Simulation summary

crystal & space group & case & method & remark & result \\
\hline
carbon-depositing step COH* → OH* + C* on aluminum-terminated RuAl(100) & - & - & rev-vdW-DF2 & - & breaking C-O bond distance at the TS 1.83 Å; TS imaginary mode frequency with a frozen slab (absolute value) 184 cm^-1; transition-state net Bader charge of the adsorbate -2.09 e; ZPVE correction to the forward barrier height -0.03 eV \\
bare ruthenium(10-10) & - & butanethiol adsorbed, supercell area of 0.92 nm² & transition-state theory on r2SCAN+rVV10 & r2SCAN+rVV10's magnetism here may be an artefact & Arrhenius E$_{des}$ for intact molecular desorption at 250 °C 2.25 eV; log10(ν$_{des}$ / s⁻¹) for desorption of the intact molecule at 250 °C 18.4; log10 k$_{des}$ (k$_{des}$ in s⁻¹) for desorption of the intact molecule at 150 °C -8.5; log10 k$_{des}$ (k$_{des}$ in s⁻¹) for desorption of the intact molecule at 250 °C -3.3; log10 k$_{des}$ (k$_{des}$ in s⁻¹) for desorption of the intact molecule at 350 °C 0.1; log10 k$_{des}$ (k$_{des}$ in s⁻¹) for desorption of the intact molecule at 450 °C 2.6 \\
monoclinic zirconium oxide & No. 14 & S at the O position (S$_\text{O}$), charge 0, on the O site with 3 Zr at 2.05 to 2.16 Å, atom: Zr with 6 O at 2.05 to 2.35 Å and 1 S at 2.40 Å, 2.4 Å from the defect & HSE06 ΔSCF on r2SCAN geometries & such values missed their lab check, which had only other elements & Zr 3d XPS chemical shift relative to the defect-free host -0.37 eV \\
an O vacancy with added N near the interface of amorphous Al2O3 on amorphous InGaZnO4 & - & 0.7 Å into the amorphous InGaZnO4 from interface 2 & r²SCAN & one site in one model; a metastable level in HSE06; the glass itself may hold the carrier; includes a wider rearrangement of the stack; an unsure charge correction; the same calculation in HSE06 missed its lab check & (+3/+2) charge transition level above the VBM of amorphous InGaZnO$_{4}$ 0.83 eV \\
pair of neutral Co and Cu atoms in vacuum & - & unrestricted formalism, lowest electronic state obtained & scalar-relativistic r2SCAN & - & ⟨S^2⟩ at 0.6 Å separation 2.01; ⟨S^2⟩ at 0.7 Å separation 2.01; ⟨S^2⟩ at 0.8 Å separation 2.22; ⟨S^2⟩ at 0.9 Å separation 6.01; ⟨S^2⟩ at 1 Å separation 1.43; ⟨S^2⟩ at 1.1 Å separation 0.79 \\
amorphous Si$_{3}$N$_{4}$ with surface densities of 4.3 NH$_{2}$ and 4.3 NH per nm² & - & H2 adsorbed on a full inhibitor layer of benzotriazole (bound by benzotriazole + NH2* → C6H4N3* + NH3; 3.4 per nm²), supercell area of 1.16 nm² & transition-state theory on ωB97M-V//r2SCAN+rVV10 & r2SCAN+rVV10 missed its lab check on layers' densities and losses; one patch of a glass that a learned potential made; the slab has a lower form & Arrhenius E$_{des}$ for intact molecular desorption at 250 °C 0.08 eV; log10 k$_{des}$ (k$_{des}$ in s⁻¹) for desorption of the intact molecule at 150 °C 12.0; log10 k$_{des}$ (k$_{des}$ in s⁻¹) for desorption of the intact molecule at 250 °C 12.1; log10 k$_{des}$ (k$_{des}$ in s⁻¹) for desorption of the intact molecule at 350 °C 12.2; log10 k$_{des}$ (k$_{des}$ in s⁻¹) for desorption of the intact molecule at 450 °C 12.3 \\
cobalt aluminide & No. 221 & freestanding (110) thin film (t = 1.2 nm), 6 atomic planes, ordered array of 8.9 F adatoms per nm² on the upper surface & RPBE on rescaled PBEsol geometries & not checked against measurements & [E(slab + n F) − E(slab) − (n/2) E(F$_{2}$)]/n without ZPE -3.41 eV \\
zinc(II) oxide & - & complex of Cu at the Zn position and a H interstitial (Cu$_\text{Zn}$–H$_\text{i}$), +1 charge state, S = 1/2, symmetry close to Cs & r2SCAN on HSE06 geometries & - & spin population summed over all Cu atoms 0.60 electrons; spin population summed over all H atoms -0.01 electrons; spin population summed over all O atoms 0.38 electrons; spin population summed over all Zn atoms 0.03 electrons \\